ωB97M-V//r2SCAN+rVV10 predicts that ZrCp(NMe2)3 adsorbed on α-cristobalite SiO2(101) with 4.9 single silanols per nm² (coverage 0.61 per nm², intact) (remark: the same calculation in r2SCAN+rVV10 missed its lab check; at best metastable, as a reacted form is lower in r2SCAN+rVV10) has an E_ads (negative for stable adsorption) of -1.10 eV.